First-principles data

Formula & System & Theory & Remark & Result \\
\hline
interstitial N$_{2}$ in amorphous In-Zn-O (In:Zn = 5:1) & at a site beside a void where it rests at charge 0 as an N2 molecule, with N bonded to In at 2.63 Å, and N bonded to In at 2.62 Å, Fermi level at the conduction band minimum, against N2 gas & HISS & a learned potential made the glass; not checked against measurements; without dispersion; one site in one model & formation energy at charge 0 1.77 eV \\
interstitial O in a-InGaZnO$_{4}$ cooled at a rate of 3 K ps⁻¹ & at a site where it rests at charge 0 as a peroxide ion, with O bonded to Ga at 1.98 Å, In at 2.13 Å, and O bonded to Zn at 2.01 Å, In at 2.23 Å, Fermi level at the conduction band minimum, against ½O2 & HISS & a learned potential made the glass; not checked against measurements, and a related check on crystals missed; a single hole may be bound too weakly; one site in one model & formation energy at charge -1 0.00 eV \\
CHOH adsorbed on Ru(0001) precovered with 9.8 CO per nm² & 1.02 nm² cell & optB88-vdW//rev-vdW-DF2 & the same calculation in rev-vdW-DF2 missed its lab check on clean surfaces & formation energy referenced to gas-phase CH$_{4}$, H$_{2}$O and H$_{2}$ 0.93 eV \\
F on O's site in amorphous In-Zn oxide (In:Zn = 2:1) & at an O site originally bonded to Zn at 1.89 Å, Zn at 1.98 Å, In at 2.15 Å, In at 2.18 Å, Fermi level at the conduction band minimum, against ½F2 and ½O2 & DFT-r2SCAN & a learned potential made the glass; not checked against measurements; one site in one model & formation energy at charge +1 -1.37 eV \\
Al(iPr-amd)Cl adsorbed on Al/Co-terminated CoAl(110) & iPr-amd: N,N'-diisopropylacetamidinate & optB88-vdW//rev-vdW-DF2 & the same calculation in rev-vdW-DF2 missed its lab check; the program warned about an electronic state & formation energy w.r.t. Al(s) + CH$_{4}$(g) + NH$_{3}$(g) + HCl(g) + H$_{2}$(g) 1.88 eV \\
Ti(cyclo[CCHCHCHCH])Cl3 adsorbed on N/Ti-terminated TiN(100) & - & optB88-vdW//rev-vdW-DF2 & the same calculation in rev-vdW-DF2 missed its lab check & E$_{f}$ (vs. Ti(s), CH$_{4}$(g), HCl(g), H$_{2}$(g)) -1.95 eV \\
F on O's site in amorphous In-Ga-Zn oxide (In:Ga:Zn = 1:1:2) & mean over sites, Fermi level at the conduction band minimum, against ½F2 and ½O2 & HISS & a learned potential made the glass; not checked against measurements & formation energy at charge +1 -0.27 eV \\
NH$_{2}$ on Mo(110) with 2.7 preadsorbed N(CH$_{3}$)$_{2}$ per nm² & in-plane cell area 1.12 nm² & optB88-vdW//rev-vdW-DF2 & the same calculation in rev-vdW-DF2 missed its lab check on clean surfaces & formation energy ΔE$_{f}$ with respect to gaseous NH$_{3}$ and H$_{2}$ -1.24 eV; adsorption energy penalty vs. the clean surface (positive = weaker binding) 0.02 eV \\
cyclo-CH(Si)CHCHCHCH/CoSi(100) (Co/Si termination) & - & RPBE//rev-vdW-DF2 & the same calculation in rev-vdW-DF2 missed its lab check & formation energy referenced to gas-phase SiH$_{4}$, CH$_{4}$ and H$_{2}$ 6.44 eV \\
Al(N(CH3)3) adsorbed on Rh(111) & - & rev-vdW-DF2 & this method missed its lab check & E$_{f}$ (vs. Al(s), CH$_{4}$(g), NH$_{3}$(g), H$_{2}$(g)) -0.11 eV \\
CH$_{2}$C(CH)O(ads) on Ni(111) & - & r²SCAN+rVV10//rev-vdW-DF2 & the same calculation in rev-vdW-DF2 missed its lab check & formation energy referenced to gas-phase CH$_{4}$, H$_{2}$O and H$_{2}$ 3.85 eV \\
interstitial F in amorphous In-Ga-Zn oxide (In:Ga:Zn = 5:1:6) & at a site where it rests at charge -1 as a fluoride ion, with F bonded to Zn at 2.12 Å, In at 2.12 Å, Fermi level at the conduction band minimum, against ½F2 & DFT-HSE06 & a learned potential made the glass; not checked against measurements; one site in one model & formation energy at charge -1 -2.79 eV \\
SiH$_{2}$N(C(CH$_{3}$)(NCH$_{3}$))(CH$_{3}$)* on NiSi(111) (Ni/Si termination) & - & rev-vdW-DF2 & this method missed its lab check & formation energy w.r.t. CH$_{4}$(g) + NH$_{3}$(g) + SiH$_{4}$(g) + H$_{2}$(g) 1.74 eV \\
CH3C adsorbed on Co(0001) & - & r²SCAN+rVV10//rev-vdW-DF2 & the same calculation in rev-vdW-DF2 missed its lab check & formation energy ΔE$_{f}$ with respect to gaseous CH$_{4}$ and H$_{2}$ 1.84 eV \\
cyclo[CH2CH2CHCHCH] adsorbed on Al-terminated γ-TiAl(110) & - & rev-vdW-DF2 & this method missed its lab check & formation energy ΔE$_{f}$ with respect to gaseous CH$_{4}$ and H$_{2}$ 4.77 eV \\
CH(ads) on Ir(111) & - & r²SCAN+rVV10//rev-vdW-DF2 & the same calculation in rev-vdW-DF2 missed its lab check & formation energy ΔE$_{f}$ with respect to gaseous CH$_{4}$ and H$_{2}$ 0.41 eV \\
CH$_{3}$CHCH adsorbed on the Si-terminated CoSi$_{2}$(111) surface & - & rev-vdW-DF2 & this method missed its lab check & formation energy ΔE$_{f}$ with respect to gaseous CH$_{4}$ and H$_{2}$ 2.20 eV \\
CH2NH2 adsorbed on Si-terminated Mo3Si(110) & - & optB88-vdW//rev-vdW-DF2 & the same calculation in rev-vdW-DF2 missed its lab check & formation energy referenced to gas-phase CH$_{4}$, NH$_{3}$ and H$_{2}$ 0.24 eV \\
F-doped amorphous In-Ga-O (one F_O, In:Ga = 1:5) & O site, d(Ga–O) = 1.85, 1.87, 1.95 Å in the defect-free cell, E$_{F}$ = E$_{CBM}$, chemical potentials from ½F$_{2}$ and ½O$_{2}$ & HSE06 (relaxed in HSE06) & a learned potential made the glass; not checked against measurements; one site in one model; may include the glass's own relaxation & formation energy at charge +1 -0.22 eV \\
interstitial O$_{2}$ in a-InGaZnO with In:Ga:Zn = 3:1:2 & at a site beside a void where it rests at charge 0 as a triplet O2 molecule, with O bonded to In at 2.64 Å, and O bonded to In at 2.53 Å, In at 2.59 Å, Fermi level at the conduction band minimum, against O2 gas & DFT-HSE06 & a learned potential made the glass; not checked against measurements, and a related check on crystals missed; without dispersion; one site in one model & formation energy at charge 0 2.11 eV; formation energy at charge -1 1.03 eV; formation energy at charge -2 0.09 eV \\
SiHI$_{2}$ adsorbed on Si-terminated PtSi(011) (axes b < a < c) & - & RPBE//rev-vdW-DF2 & the same calculation in rev-vdW-DF2 missed its lab check & formation energy referenced to gas-phase HI, SiH$_{4}$ and H$_{2}$ -1.85 eV \\
cyclo[CCCHCHCH] adsorbed on Al-terminated RuAl(100) precovered with 5.6 Cl per nm² & in-plane cell area 1.07 nm² & RPBE//rev-vdW-DF2 & the same calculation in rev-vdW-DF2 missed its lab check on clean surfaces; the layer rearranges into a higher form than its reference, and a lower one may exist; the search may have missed a lower arrangement of the layer & formation energy ΔE$_{f}$ with respect to gaseous CH$_{4}$ and H$_{2}$ 7.82 eV; adsorption energy penalty vs. the clean surface (positive = weaker binding) 0.98 eV \\
interstitial O in amorphous In-Ga-Zn-O with an In:Ga:Zn atomic ratio of 1:2:1 & at a site where it rests at charge 0 as a peroxide ion, with O bonded to Ga at 1.91 Å, Zn at 1.94 Å, and O bonded to Ga at 1.87 Å, Fermi level at the conduction band minimum, against ½O2 & DD-PBE0 & a learned potential made the glass; not checked against measurements, and a related check on crystals missed; a single hole may be bound too weakly; one site in one model & formation energy at charge -1 -0.37 eV \\
cyclo[C(CHCH3)CCCHCH] adsorbed on Si-terminated NiSi2(111) & - & RPBE//rev-vdW-DF2 & the same calculation in rev-vdW-DF2 missed its lab check & formation energy ΔE$_{f}$ with respect to gaseous CH$_{4}$ and H$_{2}$ 9.67 eV \\